Calculated properties

MoReS3Se in P3m1, P = 2 GPa by rev-vdW-DF2 → calculated band gap 0.0 eV